Calculated properties

According to hybrid DFT (HSE06), the (110) surface of Pb4SnSeTe4 [I4mm] (6.4 Å film) has a theoretical VBM–CBM gap of 1.2 eV.
At the DFT (PBEsol) level, the (100) surface of BaMgAsH [P4/nmm] (11.0 Å film) shows a theoretical VBM–CBM gap of 1.3 eV.